According to PET-OMAD-S (machine-learned potential), rhombohedral In5N2As2Sb in R3m has a formation energy of 0.15 eV per atom. At the HSE06+D3(BJ) level, trigonal VBrCl in P3m1 (remark: not the ground state) shows a formation energy of -1.74 eV per atom. At the r2SCAN+rVV10 level, Ti2S3Te in P3m1 shows a formation energy of -1.41 eV per atom. According to SevenNet-0 (machine-learned potential), CoIr3Sb4Te4 in R3 has a formation energy of -0.39 eV per atom.